Simulation summary

1. Y2Co3Ru (R-3m, #166): r2SCAN formation energy from the elements -0.17 eV/atom
2. Sc6Se5 (C2/m, #12): r2SCAN electrical resistivity at 300 K 115.5 micro-ohm cm
3. Li13Ag3 (Amm2, #38): r2SCAN elastic shear modulus 7 GPa, Young's modulus 19 GPa
4. RbNb2PSe10 (Pc): HSEsol low-frequency dielectric constant 9.5